DFT results

At the ωB97X-D3(BJ) level, the reactant complex of the gas-phase protolysis Mo(NH2)3Cl + NH3 → Mo(NH2)4 + HCl (triplet) shows a H-Cl distance (bond that the reaction forms) of 3.04 Å and a H-Cl Mayer bond order (bond that the reaction forms) of 0.00.